Computed values

With DFT-LDA, we obtain for TeSeO6 (Pnn2) (remark: doubtful: it includes the strain energy of another functional's geometry) an E_mix (ref. TeO3 and SeO3, both Pnna) of 5.014 meV per atom.